DFT results

At the HSE06 ΔSCF on r2SCAN+rVV10 geometries level, a surface In atom (bonded to 4 O, and to O of the adsorbate; 1.2 Å below the adsorbate-free surface's top heavy atom) beside intact adsorbed RuO4 on clean amorphous InGaZnO4 surface (0.86 nm⁻² coverage) (remark: its lab check passed, but had no case like this; one small patch, and a learned potential made the glass) shows a ΔBE(In 3d5/2) vs. the substrate peak of 0.22 eV.